Calculated properties

[DFT (PBE)] CsLiTa2O6 [Fm-3m]: conduction-band effective mass = 0.40 mₑ
[DFT (r2SCAN)] yttrium indium nitride (YInN2) [No. 129]: conduction-band effective mass = 0.31 mₑ
[GFN1-xTB (tight binding)] bronze-phase TiO2, -1.5% uniaxial strain along [010] (remark: doubtful): conduction-band effective mass = 2.41 mₑ [lab value: unstrained TiO2 (anatase, I41/amd): electron mass = 1 m_e (single crystal)]
[DFT-LDA] sodium cadmium bromide (Na6CdBr8) [No. 225]: conduction-band effective mass = 0.36 mₑ
[DFT (r2SCAN)] BP [No. 187], -1% biaxial strain in the (0001) plane: conduction-band effective mass = 0.32 mₑ [lab value: unstrained BP (zincblende, F-43m): electron mass = 0.67 m_e (300 K)]
[DFT (r2SCAN)] CsKH6SnO6 [R3], +3% biaxial strain in the (0001) plane, other dimensions held: conduction-band effective mass = 0.43 mₑ
[DFT (PBE)] scandium yttrium gallium nitride (Sc3YGaN5) [No. 8]: conduction-band effective mass = 0.28 mₑ
[DFT (PBEsol)] CsHgAs3O6 [R3]: conduction-band effective mass = 1.01 mₑ